Crystal; Symmetry; System; Method; Remark; Result
Q³ α-cristobalite SiO₂(101) surface (4.9 SiOH nm⁻²); -; band of the O-H stretch of weakly hydrogen-bonded OH bonded to Si (one mode per cell) at the reacting site after the step O-H* + Mo(NMe2)4 → O-Mo(NMe2)3* + HNMe2, slab model with a cell area of 1.6 nm²; rev-vdW-DF2; the product may have lower forms; mean length of the stretching bonds 0.978 Å
MgZnO2 (Pmc21) with W on 3.12% of the Mg sites (6.6×10²⁰ cm⁻³); -; ordered alloy, periodic array of neutral dopants, at the undoped r2SCAN lattice, a competing form, site symmetry m; r²SCAN; not checked against measurements; "energy relative to the preferred form with site symmetry m 0.04 eV; mean nearest-neighbor distance of W 2.034 Å; shortest nearest-neighbor distance of W 1.923 Å; longest nearest-neighbor distance of W 2.345 Å; displacement of W from the lattice site 0.40 Å; magnetic moment per dopant 2 μB"
gaseous Rh(C4H6); -; name: (butadiene)rhodium; binary-encounter-Bethe (BEB) theory on G0W0 levels//ωB97X-D3(BJ); not checked against measurements; "total electron-impact ionization cross section at 8 eV 0.409 Å²; total electron-impact ionization cross section at 10 eV 1.80 Å²; total electron-impact ionization cross section at 12 eV 3.33 Å²; total electron-impact ionization cross section at 15 eV 5.84 Å²; total electron-impact ionization cross section at 20 eV 9.84 Å²; total electron-impact ionization cross section at 30 eV 15.1 Å²"
adsorbed SiF₂ on the silicon-terminated (210) surface of HfSi (indexed with b < c < a); -; -; RPBE//rev-vdW-DF2; the same calculation in rev-vdW-DF2 missed its lab check; "adsorption energy (negative if bound) -1.36 eV; formation energy (against HF(g), SiH4(g) and H2(g)) -2.24 eV"
(111)-oriented BaTiO₃/CaTiO₃ perovskite superlattice; -; 2 and 2 cation planes in turn, stress-free, space group R3; r2SCAN+rVV10; not checked against measurements; largest displacement of O from its ideal site 0.33 Å
oxidation of the In–P bond in the InP cluster model In(OH)₂(H₂O)-PH₂ by H₂O₂ in aqueous solution; -; with 1 more explicit water and 1 M etchant, oxidation over multiple steps; LC-ωPBE-D3(BJ)/SMD//B3LYP-D4; "this method missed its lab check; includes the metal's uptake of water; the metal may hold too few waters"; "Gibbs energy of the reactant complex relative to the separated reactants (25 °C) 0.3 kJ/mol; Gibbs energy of the first transition state relative to the separated reactants (P-O forms, O-O breaks and H transfer, 25 °C) 141.9 kJ/mol; Gibbs energy of the first intermediate relative to the separated reactants (with the bond whole and no new group other than water on the metal after the oxidant has split, 25 °C) -321.5 kJ/mol; Gibbs energy of the second transition state relative to the separated reactants (In-O forms, 25 °C) -314.4 kJ/mol; Gibbs energy of the second intermediate relative to the separated reactants (with the bond whole and a new group other than water on the metal after the oxidant has split, 25 °C) -321.9 kJ/mol; Gibbs energy of the third intermediate relative to the separated reactants (with the bond whole and a new group other than water on the metal after the oxidant has split, 25 °C) -302.6 kJ/mol"
the reaction MoO2Cl2* → MoOCl2* + O* on Mo(321) precovered with 7.2 Cl per nm²; -; 1.11 nm² cell; RPBE//rev-vdW-DF2; the layer rearranges into a higher form than its reference, and a lower one may exist; "activation barrier from the adsorbed reactant 0.50 eV; energy of the transition state relative to the gas-phase reactant 0.09 eV; energy of the transition state less that on the clean surface, both relative to the gas 3.94 eV"
Au/Ta(110), single adatom at a close-packed step; -; -; transition-state theory on PBEsol; "the same calculation in r2SCAN+rVV10 missed its lab check on barriers; the prefactor is assumed, and may be tenfold off"; "rate per path of descending the step by exchange (25 °C) 0.00028 s⁻¹; rate per path of descending the step by exchange (100 °C) 0.36 s⁻¹; rate per path of descending the step by exchange (250 °C) 1300 s⁻¹; rate per path of descending the step by exchange (400 °C) 120000 s⁻¹"
one Ar atom on free-standing graphene with a 55-77 Stone-Wales defect; -; -; HSE06-D3(BJ) on r2SCAN+rVV10 geometries; "r2SCAN+rVV10 missed its lab check on the few such cases measured; bonds of the sheet break open; partly strain, at r2SCAN+rVV10's lattice constant"; "energy relative to the free gas (at the transition state for passing through) 14.63 eV; barrier to pass through the sheet from its physisorption well 14.74 eV"
amorphous phase of In-Ga-Zn-O with 1:4:1 cation stoichiometry; -; "O atom (bonded to 2 Ga and 2 Zn; 3.11 Å from the defect) at interstitial H (charge -1; as a hydroxyl; nearest metals Ga at 2.4 Å, Ga at 2.6 Å, Zn at 2.7 Å, Ga at 2.8 Å and In at 3.0 Å)"; LAK on r2SCAN geometries; "such values missed their lab check; a learned potential made the glass; it may ionize in a larger cell; metals trap two of the electrons, and in HSE06 such forms are almost never as stable as charge +1"; quadrupole coupling C_Q of ¹⁷O -3.73 MHz
rutile TiO2; P42/mnm; Mo on Ti's site, net spin 0 μB at charge +2 and 1 μB at charge +1; HISS; "depends on the cell's size; the host also self-traps holes; such barriers missed their lab check, and real ones can be far lower"; "classical capture barrier from the configuration-coordinate curves (hole capture at charge +1) 0.52 eV; Marcus capture barrier (hole capture at charge +1) 0.32 eV"
F⁻ attack on B(OH)₂–OSi(OH)₃ with B–O bond rupture in water (molecular model of borosilicate glass); -; 6 additional explicit water molecules, 1 M etchant, associative mechanism; PBE0-D3(BJ)/SMD//B3LYP-D4; this method missed its lab check; "Gibbs energy barrier at 25 °C (largest rise from the reactants or any minimum reached first) 54.4 kJ/mol; log10 of the Eyring rate per bond in s⁻¹ (25 °C, 1 mol/L of etchant) 3.3"
fluorinated monoclinic HfO₂(001) surface with 7.6 bridging F atoms per nm²; -; "surface Hf atom (bonded to 4 O, 2 F and H, and to C of the adsorbate; 1.0 Å below the adsorbate-free surface's top heavy atom) beside intact adsorbed ZnEt2, surface concentration Γ = 0.95 nm⁻²"; r2SCAN on r2SCAN+rVV10 geometries; "one of several forms of this termination; the surface is metastable, as it has a lower form"; "Bader charge of Hf (ground state) 2.64 e; Bader charge of Hf (with the core hole, counting its charge) 2.73 e"
GeH₃-OH + OH⁻ in water (Ge-O bond cleavage); -; 3 additional explicit water molecules, 1 M etchant, associative mechanism; LC-ωPBE-D3(BJ)/SMD//B3LYP-D4; this method missed its lab check; "Gibbs energy of the reactant complex relative to the separated reactants (25 °C) 17.0 kJ/mol; Gibbs energy of the first transition state relative to the separated reactants (Ge-O forms and H transfer, 25 °C) 42.9 kJ/mol; Gibbs energy of the intermediate relative to the separated reactants (adduct, 25 °C) 38.0 kJ/mol; Gibbs energy of the second transition state relative to the separated reactants (Ge-O breaks and H transfer, 25 °C) 43.4 kJ/mol; Gibbs energy of the product complex relative to the separated reactants (25 °C) 15.6 kJ/mol"
amorphous In-Ga-Zn oxide (In:Ga:Zn = 1:3:2); -; O atom (neighbours Ga at 1.92 Å (which has 4 O), Ga at 1.99 Å (4 O), Ga at 2.07 Å (5 O), Zn at 2.16 Å (4 O)), defect-free, quenched sample 5, 1 eV broadening, energy scale calibrated to ZnO's measured peak; r2SCAN with half a core hole; "not checked against measurements; a learned potential made the glass"; "peak cross-section of the O K-edge absorption (1st of 2 peaks) 1.29 Mb; peak cross-section of the O K-edge absorption (2nd of 2 peaks) 1.30 Mb"
amorphous In-Ga-O with In:Ga = 1:5; -; "Ga atom (with a share of the trapped electrons; neighbours O at 1.89, 2.00 and 2.04 Å; nearest metal Ga at 2.83 Å; 1.51 Å from the defect) at an O vacancy (charge 0; the missing O was bonded to 4 Ga; nearest metals Ga at 1.5 Å, Ga at 2.0 Å, Ga at 2.3 Å, Ga at 2.4 Å and Ga at 3.3 Å)"; HSE06 ΔSCF on r2SCAN geometries; "not checked against measurements; a learned potential made the glass"; core-level Ga 2p binding-energy shift (relative to its element's mean in the defect-free film) -0.85 eV
an extra Al atom in amorphous GeSe; -; charge +2, mean over cells' lowest sites; r²SCAN; "this method missed its lab check; a learned potential made the glass; charge or spin leaves the guest in some cells"; distance from Al to its nearest atom 2.34 Å
Cl/Si(100)-(2×1) with Cl-Si-Si-Cl dimers; -; "etch step Cl2(g) → Cl (held as an anion, near the surface but with no covalent bond to it) + Cl (on the site's neighbour Si and the site's own Si), with the surface's Si-Si (the named bond) parted (the first reaction of Cl2 near the Si-Si back bond of (*Ge)(*Si)SiCl2; once the site has reacted with 1 Cl2; Ge in place of one of the site's Si neighbours), lateral cell size: 1.18 nm²"; transition-state theory on RPBE//r2SCAN+rVV10; "r2SCAN+rVV10 missed its lab check on barriers; another bond may react more easily; includes the strain of a crowded layer"; "log10 of the rate of crossing the barrier in s⁻¹ (from the gas at 1 Torr, per free site, 25 °C) -23.6; log10 of the rate of crossing the barrier in s⁻¹ (from the gas at 1 Torr, per free site, 250 °C) -12.3; log10 of the rate of crossing the barrier in s⁻¹ (from the gas at 1 Torr, per free site, 600 °C) -6.2"
Mo3Al; Pm-3n; P trapped at a vacancy of Al, P next to 12 Mo, including the vacancy's formation, P taken from P2 gas, removed Al referred to the pure element; PBEsol on rescaled r2SCAN geometries; not checked against measurements; "solution energy (without zero-point energy) -1.26 eV; solution energy (with zero-point energy from r2SCAN) -1.24 eV"
aqueous oxidation of the Si-H bond of SiH(GeH₃)₂-H (a SiGe cluster model) by H₂O₂ with F⁻; -; microsolvated by 3 additional waters, 1 M etchant with its components preassociated, oxidation via a stepwise route; r2SCAN-D4/SMD//B3LYP-D4; this method missed its lab check; "Gibbs energy of the reactant complex relative to the separated reactants (25 °C) 22.6 kJ/mol; Gibbs energy of the first transition state relative to the separated reactants (Si-O forms and 2 H transfers, 25 °C) 70.3 kJ/mol; Gibbs energy of the intermediate relative to the separated reactants (adduct, 25 °C) 63.5 kJ/mol; Gibbs energy of the second transition state relative to the separated reactants (H-O forms, Si-H breaks, O-O breaks and H transfer, 25 °C) 80.1 kJ/mol; Gibbs energy of the product complex relative to the separated reactants (25 °C) -388.5 kJ/mol"
aqueous-phase reaction SiH₂(OH)-Si(SiH₃)₂GeH₃ + HF₂⁻ (Si–Si cleavage, SiGe cluster model); -; 3 additional explicit water molecules, 1 M etchant, associative mechanism; LC-ωPBE-D3(BJ)/SMD//B3LYP-D4; "this method missed its lab check; rough, as its top isn't a saddle"; "Gibbs energy barrier at 25 °C (largest rise from the reactants or any minimum reached first) 59.1 kJ/mol; log10 of the Eyring rate per bond in s⁻¹ (25 °C, 1 mol/L of etchant) 2.4"
TiN; Fm3̄m; close-packed A-type ledge, whose riser is a square microfacet, on the (111) face (titanium termination), monolayer-high step from the (112) vicinal, 6.9 Å wide terraces, unreconstructed, second-lowest-energy termination (PBEsol, μ midway between pure-element limits), nitrogen-rich by 0.33 atoms per period vs crystal and terraces, least-coordinated Ti has 3 neighbours; RPBE on rescaled PBEsol geometries; such dipoles came out smaller than the few measured ones; step dipole moment per period (positive if it lowers the work function) 0.450 D
wurtzite GaN; -; complex of substitutional Sn on the Ga site and F in an interstitial position, charge +1, spin 1/2, about C1 symmetry, nucleus: Ga with 4 N at 1.94 to 1.95 Å, 1.95 Å from the atom with the most spin; r2SCAN on HSE06 geometries; -; "quadrupole coupling eQVzz/h of ⁶⁹Ga 16.2 MHz; net spin on the atom (in its Voronoi cell) -0.008 electrons"
VN; P6̄m2; substitutional Au on the N site; r²SCAN; not checked against measurements; solution energy (against bulk Au and N2) 11.88 eV
Li_Mo in a-Mo₂C; -; average over sites; RPBE on r2SCAN geometries; "not checked against measurements; a learned potential made the glass; only 1 site gave a value; sites were chosen for an easy hop of the host's atom"; "binding energy to a neighbouring Mo vacancy (positive if they attract) 0.36 eV; barrier to hop into a neighbouring Mo vacancy 0.11 eV; activation energy of the vacancy hop relative to Mo's own (barrier difference less binding) -1.02 eV"
polar orthorhombic Hf₀.₅Zr₀.₅O₂ (space group Pca2_1) with 3.12% of the cations replaced by Y and 3.12% by P; -; zero stress, single Hf₁₅Zr₁₅YPO₆₄ SQS, single domain, axis 1 ∥ long axis, axis 3 ∥ P (fluorite reference); r²SCAN; not checked against measurements; "elastic constant C44 84 GPa; elastic constant C55 74 GPa; elastic constant C66 112 GPa"
nitrogen out-diffusion at the Si-terminated C49-TiSi₂(021) surface; -; axes a < c < b, 1.2 N atoms/nm², from its most stable site 2.37 to 4.73 Å deep to that up to 2.37 Å deep; BEEF-vdW + harmonic transition-state theory on rescaled rev-vdW-DF2 geometries and vibrations; "not checked against measurements; the real surface would probably be partly covered by its own adatoms"; "log10 of the rate constant in s⁻¹ (200 °C) 2.2; log10 of the rate constant in s⁻¹ (300 °C) 4.1; log10 of the rate constant in s⁻¹ (400 °C) 5.4"
N_O point defect close to the interface of amorphous Al₂O₃ on amorphous InGa₃Zn₂O₈; -; distance to interface 1 = 5.2 Å, in a-Al₂O₃, Al coordination number 4; HSE06; "one site in one model; a metastable level; includes a wider rearrangement of the stack; not converged with the cell's size; this method missed its lab check"; "transition level above valence band of amorphous InGa3Zn2O8 (+5/+4) 2.14 eV; transition level below conduction band of amorphous InGa3Zn2O8 (+5/+4) 0.72 eV; transition level above valence band of amorphous Al2O3 (+5/+4) 1.79 eV; transition level below conduction band of amorphous Al2O3 (+5/+4) 3.65 eV; transition level above valence band of amorphous InGa3Zn2O8 (+4/+3) 1.06 eV; transition level below conduction band of amorphous InGa3Zn2O8 (+4/+3) 1.80 eV"
amorphous In-Ga-O with In:Ga = 1:1; -; "In atom (neighbours O at 2.06, 2.10, 2.15, 2.17 and 2.29 Å; nearest metal Ga at 2.96 Å; 3.76 Å from the defect) at an O vacancy (charge +2; the missing O was bonded to 3 Ga; nearest metals Ga at 2.0 Å, Ga at 2.2 Å, Ga at 2.3 Å, Ga at 3.2 Å and In at 3.5 Å)"; r²SCAN; "not checked against measurements; a learned potential made the glass; without the cell's charged background, about 0.2 eV higher per unit of positive charge; with the core hole its sign may differ"; "initial-state In 1s binding-energy shift (relative to its element's mean in the defect-free film) 0.26 eV; initial-state In 1s binding-energy shift (relative to the same atom without the defect) 0.41 eV"
first intermediate in the aqueous cleavage of the Sn-O bond of SnF3-OSi(OH)3 (a cluster model of a silicate of Sn) by HF with H3O⁺; -; "3 further explicit waters, etchant at 1 mol/L, its parts already together, a path on which the metal first binds the new group; at this point: with the bond whole and a new group other than water on the metal"; ωB97M-V/SMD//B3LYP-D4; -; "Sn-O Wiberg bond order (bond to the leaving group) 0.54; intrinsic atomic orbital charge on the central Sn 2.13 e; intrinsic atomic orbital charge on the leaving O -1.04 e"
amorphous Al2O3 between W(110) electrodes; -; "W atom (bonded to 14 W at 2.73 to 3.22 Å; 4.4 Å into the electrode from the electrode's outer plane) in a stack"; r²SCAN; "one small model of the interface; the stack has a lower, rebuilt form"; Bader charge of W (ground state) -0.02 e
the gas-phase dissociative ionization e⁻ + GaCl2(hmds) → GaCl(hmds)⁺ + Cl + 2 e⁻; -; hmds: bis(trimethylsilyl)amido; B2GP-PLYP-D3(BJ)//ωB97X-D3(BJ); not checked against measurements; thermochemical threshold energy at 0 K 10.76 eV